[PBEsol] α-cristobalite SiO2(101) with 4.9 single silanols per nm², band of the O-H stretch of OH bonded to Hf and Si (one mode per cell) at the reacting site after the step O-HfCl3* + O → O-HfOCl2* + Cl (earlier: HfCl4 binds at O-H and loses Cl as HCl), 1.6 nm² cell (remark: the product may have lower forms): average interatomic distance in the bonds that stretch = 0.982 Å